Calculated properties

Task: estimate the r2SCAN result for RbCuZrS3 (#63).
Answer: energy required to release solid S 1.93 eV/atom and first-stage gravimetric sulfur release capacity 6.4 %

Task: estimate the r2SCAN result for LiLa5S8 (I-4) (remark: the crystal is unstable).
Answer: energy required to release solid S 2.72 eV/atom

Q: What does r2SCAN give for TlSc5S8 (#12) (remark: the crystal is unstable)?
A: The energy required to release solid S is 1.62 eV/atom.

Q: What does r2SCAN+rVV10 give for KCu2VS4 (#40)?
A: The energy required to release solid S is 0.99 eV/atom and the first-stage gravimetric sulfur release capacity is 12.4 %.